formula, case, theory, Bader charge of C (ground state) [e], range of the initial-state C 1s shifts over the like atoms (highest less lowest) [eV]
clean RuAl(110), "C atom (bonded to H, 2 C and Zr; one of 5 alike) of intact adsorbed ZrCp(NMe2)3, 1.00 nm⁻² coverage", r²SCAN on r²SCAN+rVV10 geometries, -0.15, 0.08